DFT results

r2SCAN+rVV10 predicts that MeOH adsorbed on bare WC(0001), ending in W (molecular adsorption, coverage 1.14 nm⁻²) has a shortest adsorbate–surface O–W distance of 2.26 Å, a largest Δr(C–O) upon adsorption of 0.022 Å, a largest Δr(O–H) upon adsorption of 0.008 Å and a largest Δr(C–H) upon adsorption of -0.005 Å.